Simulation summary

| Crystal | Space group | Theory | Range-separation parameter [Å⁻¹] |
|---|---|---|---|
| tetragonal Zn2SiS4 | I-42m, #121 | a fit to the RPA's screening (on r²SCAN's bands) | 1.28 |
| monoclinic AgZnGaSe3 | Cm, #8 | a fit to the RPA's screening (on r²SCAN's bands) | 1.22 |
| eulytite (Bi4Si3O12) | - | a fit to the RPA's screening (on r²SCAN's bands) | 1.31 |
| trigonal ordered Cd0.2Zn0.8Te | P3m1, #156 | a fit to the RPA's screening (on r²SCAN's bands) | 1.15 |
| rhombohedral MgHfO3 | R3c, #161 | a fit to the RPA's screening (on r²SCAN's bands) | 1.45 |
| tetragonal ZnGa2S4 | P-42m, #111 | a fit to the RPA's screening (on r²SCAN's bands) | 1.28 |
| orthorhombic BaMg2O3 | Immm, #71 | a fit to the RPA's screening (on r²SCAN's bands) | 1.39 |
| monoclinic Ba3Si4P6 | P21/m, #11 | a fit to the RPA's screening (on r²SCAN's bands) | 1.23 |
| clinopyroxene-type LiVO3 | - | a fit to the RPA's screening (on r²SCAN's bands) | 1.34 |
| MgTe | F-43m | a fit to the RPA's screening (on r²SCAN's bands) | 1.09 |
| tetragonal ordered Cd0.8Zn0.2Te | I-4, #82 | a fit to the RPA's screening (on r²SCAN's bands) | 1.14 |
| perovskite CdHfO3 | - | a fit to the RPA's screening (on r²SCAN's bands) | 1.45 |
| rhombohedral CdGaAl3Sb4Se | R3m, #160 | a fit to the RPA's screening (on r²SCAN's bands) | 1.13 |
| rhombohedral CaMgS2 | R-3m, #166 | a fit to the RPA's screening (on r²SCAN's bands) | 1.29 |
| Mg2ZnO3 | Immm | a fit to the RPA's screening (on r²SCAN's bands) | 1.47 |
| monoclinic LaSbO4 | P21/c, #14 | a fit to the RPA's screening (on r²SCAN's bands) | 1.40 |